{"compound": "Si: silicon with 2 Pt and 2 H added, in charge state −2, structure 7b733f", "method": "PBEsol", "total energy change from the initial state [eV]": 0.63}